Simulation summary

* single La atom inserted into an amorphous SiCN:H network with 39 at.% H, net charge 0, mean of per-cell minimum-energy sites: r²SCAN (remark: this method missed its lab check; the glass is a bond-switching model) distance between La and the closest atom 2.32 Å
* added lanthanum atom in amorphous SiO2 with OH/Si = 1/6, net charge 0, mean of per-cell minimum-energy sites: r²SCAN (remark: this method missed its lab check; the glass is a bond-switching model) distance between La and the closest atom 2.21 Å
* extra La atom in amorphous SiOₓ with x = 1.5, net charge +2, mean of per-cell minimum-energy sites: r²SCAN (remark: this method missed its lab check; the glass is a bond-switching model) distance between La and the closest atom 2.50 Å
* cubic silicon (Si) (Fd-3m, #227), interstitial lanthanum atom at a pure-edge Lomer dislocation, Burgers vector 1/2⟨110⟩, line along ⟨110⟩, glide plane (001), core structure: 5/7 ring, one defect per 15.4 Å of line: r²SCAN (remark: the crystal between the cell's cores is strongly sheared) d_NN(La) at the dislocation core, q = +1 2.8 Å, Loewdin partial charge of the lanthanum atom at the dislocation core, for overall defect charge +1 0.34 e, distance of the lowest-energy site from the dislocation core centre, charge state +1 0.6 Å, excess Voronoi cell volume in the defect-free core at its preferred segregation site (charge state +1) 8.1 %
* an extra La atom in organosilicate glass (SiCOH) with one methyl group to three Si, charge +2, mean over cells' lowest sites: r²SCAN (remark: this method missed its lab check; the glass is a bond-switching model) distance between La and the closest atom 2.26 Å